DFT results

[HSE] RbCu₂PaS₄ (Ama2): theoretical lowest direct bandgap = 1.69 eV
[r²SCAN] Rb₂Ba₂₂Si₈O₃₉ (P2/m): ρ_calc = 5.59 g/cm³, energy relative to the most stable decomposition products = 12 meV/atom, atomisation energy per atom = 5.82 eV atom⁻¹
[r²SCAN+rVV10] CsPt2Te3 (R-3m): magnetic moment per atom = 0.00 μB/atom
[HSE] Ba₃Pt₂TiO₉ (P6₃/mmc): theoretical lowest direct bandgap = 3.20 eV